chalcopyrite CuGaTe₂(1 1 0), 6.4-Å-thick slab / PET-OMAD-S (machine-learned potential) / surface energy 0.3 J m-2
rhombohedral Al₄CoNi₂(0001) (R-3m, No. 166), 19.4-Å-thick slab / SCAN+rVV10 (remark: doubtful: it includes the strain energy of another functional's geometry) / surface energy 2.0 J m-2
orthorhombic Ag₂In(0 1 0) (Pnma, No. 62), 4.2-Å-thick slab / PET-MAD-S 1.6 (machine-learned potential) / surface energy 0.8 J m-2
monoclinic ordered PbS₀.₂₅Te₀.₇₅(1 0 0) (C2/m, No. 12), 7.3-Å-thick slab / DFT-r2SCAN / surface energy 0.6 J m-2
tetragonal ClEuF(1 0 0) (P4/nmm, No. 129), 10.1-Å-thick slab / DFT-PBEsol / surface energy 0.5 J m-2
Ba3Pd7In2 (C2/m), (100) surface, 14.0 Å film / DFT-HSE06 (remark: doubtful: it includes the strain energy of another functional's geometry) / surface energy 0.8 J m-2
orthorhombic AlCoTi(1 0 0) (Cmcm, No. 63), 7.7-Å-thick slab / DFT (LDA) (remark: doubtful: it includes the strain energy of another functional's geometry) / surface energy 2.4 J m-2
hexagonal AuSnU(11-20) (P6₃/mmc, No. 194), 7.5-Å-thick slab / DFT (LDA) (remark: doubtful: it includes the strain energy of another functional's geometry) / surface energy 1.2 J m-2